Computed values

HgZn3Se4 (space group Cm) by r²SCAN -> average distance from Se to its 4 nearest neighbors 2.513 angstrom
Cd₄HgSe₂Te₃ (space group Imm2) by r²SCAN -> average distance from Se to its 4 nearest neighbors 2.688 angstrom
AgGaSSe (space group I2₁2₁2₁) by PBEsol -> average distance from Se to its 4 nearest neighbors 2.512 angstrom
Li₈O₁₆S₃Se (space group P1) by r²SCAN -> average distance from Se to its 4 nearest neighbors 1.641 angstrom